Computed values

With transition-state theory with Eckart tunneling on r²SCAN-D4//ωB97X-D3(BJ), we obtain for the protonolysis reaction BBr(OH)2(g) + H2O(g) → B(OH)3(g) + HBr(g) (remark: the same calculation in ωB97M-V missed its lab check on rates) a log10 of the rate constant in cm³ molecule⁻¹ s⁻¹ (100 °C, high-pressure limit) of -16.7, a log10 of the rate constant in cm³ molecule⁻¹ s⁻¹ (200 °C, high-pressure limit) of -16.0, a log10 of the rate constant in cm³ molecule⁻¹ s⁻¹ (300 °C, high-pressure limit) of -15.4 and a log10 of the rate constant in cm³ molecule⁻¹ s⁻¹ (400 °C, high-pressure limit) of -15.0.
Calculations on the gas-phase ligand transfer Pt(CH3)2(1,5-cod) + GeH4 → PtH(CH3)(1,5-cod) + GeH3CH3 (cod: 1,5-cyclooctadiene) with transition-state theory with Eckart tunneling on PBE0-D3(BJ)//ωB97X-D3(BJ) (remark: not checked against measurements) yield a log10 of the rate constant in cm³ molecule⁻¹ s⁻¹ (100 °C, high-pressure limit) of -30.7, a log10 of the rate constant in cm³ molecule⁻¹ s⁻¹ (200 °C, high-pressure limit) of -27.3, a log10 of the rate constant in cm³ molecule⁻¹ s⁻¹ (300 °C, high-pressure limit) of -25.0 and a log10 of the rate constant in cm³ molecule⁻¹ s⁻¹ (400 °C, high-pressure limit) of -23.4.